Calculated properties

Task: estimate the r2SCAN result for a N-on-O antisite defect adjacent to an O-on-N antisite defect in sinoite (Si2N2O) (defect charge 0, C1 point symmetry).
Answer: mean distance from N to 2 Si neighbours (for the defect's N) 1.610 Å, mean distance from O to 2 Si neighbours (for the defect's O) 1.735 Å and net spin moment 0 μB